Calculated properties

When the reaction O-H* + AlMe3 → O-AlMe2* + CH4 (AlMe3 = trimethylaluminium) on amorphous SiO2 surface with an OH density of 4.1 nm⁻² (1.45 nm² cell) is calculated with r²SCAN+rVV10 (remark: one patch of a glass that a learned potential made; the slab has a lower form), the H–C separation at the saddle point for the bond that forms is 1.46 Å, the Al–O separation at the saddle point for the bond that forms is 2.98 Å, the d_TS(O–H) of the bond cleaved in the reaction is 1.19 Å, the d_TS(Al–C) of the bond cleaved in the reaction is 2.09 Å, the TS imaginary frequency (lower bound) is 798 cm^-1 and the zero-point vibrational energy (ZPVE) correction to the transition-state energy vs separated reactants is -0.04 eV. When the reaction N-AlMe(OiPr)* + H → N-Al(OiPr)* + CH4 (ligand's removal by a hydrogen atom; following N-H* + AlMe2(OiPr) → N-AlMe(OiPr)* + CH4; the grafted Al is bonded to one N and one NH2 of the surface) on AlN(10-10) surface terminated by one NH2 per top-layer Al and one H per top-layer N (0.93 nm² cell) is calculated with r²SCAN+rVV10, the R(H-C) in the transition-state geometry, new bond is 1.52 Å, the TS bond length of the Al–C bond that is cleaved is 2.24 Å and the lower limit of the transition-state imaginary frequency is 1020 cm^-1. We ran r²SCAN+rVV10 on the reaction O-H* + HfCpCl3 → O-HfCl3* + CpH (HfCpCl3 = trichloro(cyclopentadienyl)hafnium) on amorphous TiO2 surface with an OH density of 4.1 nm⁻² (1.46 nm² cell) (remark: one patch of a glass that a learned potential made) and found that its H–C separation at the saddle point for the bond that forms is 1.32 Å, its Hf–O separation at the saddle point for the bond that forms is 2.06 Å, its d_TS(O–H) of the bond cleaved in the reaction is 1.32 Å and its TS imaginary frequency (lower bound) is 958 cm^-1. When the reaction O-H* + ZnEt2 → O-ZnEt* + C2H6 (first ligand exchange) on hydroxylated monoclinic HfO2(-111), with 2.3 terminal OH and 2.3 bridging OH per nm² (1.31 nm² cell) is calculated with r²SCAN+rVV10, the R(H-C) in the transition-state geometry, new bond is 1.42 Å, the R(Zn-O) in the transition-state geometry, new bond is 1.98 Å, the TS bond length of the O–H bond that is cleaved is 1.22 Å, the TS bond length of the Zn–C bond that is cleaved is 2.13 Å and the lower limit of the transition-state imaginary frequency is 1070 cm^-1.